Calculated properties

NbTiMoN₃ (niobium titanium molybdenum nitride) (#38) (-0.8% equibiaxial strain in (001)) was studied in PBEsol, where its DOS within ~0.2 eV of E_F equals 0.144 states/eV per atom, its strain energy equals 3.467 meV atom⁻¹ and its average in-plane stress (tensile positive) equals -6.441 GPa.
CrMoCN (P-6m2) (at 2 GPa) was studied in LDA, where its DOS within ~0.2 eV of E_F equals 0.373 states/eV per atom.
Nb₄N₃ (niobium nitride) (#139) (in the W₄N₃ lattice) was studied in PBEsol, where its DOS within ~0.2 eV of E_F equals 0.371 states/eV per atom.
Cd₃GaN (cadmium gallium nitride) (#221) was studied in LDA, where its DOS within ~0.2 eV of E_F equals 0.601 states/eV per atom.
Within PBEsol, TiNbBr₆ (titanium niobium bromide) (#225) (under 1 GPa) is found to have a DOS within ~0.2 eV of E_F of 0.700 states/eV per atom, a spin polarisation in the vicinity of the Fermi level of 1.95 % and a maximum spin magnetic moment on a single atom of 0.401 Bohr magnetons.
WCS (#12) (under 2.5 GPa) was studied in r²SCAN, where its DOS within ~0.2 eV of E_F equals 0.372 states/eV per atom.
TiNi3GeSi3 (Pm) was studied in PBEsol, where its DOS within ~0.2 eV of E_F equals 0.543 states/eV per atom.
Within AM05, Hf3W3Ga2 (R32) is found to have a DOS within ~0.2 eV of E_F of 1.048 states/eV per atom.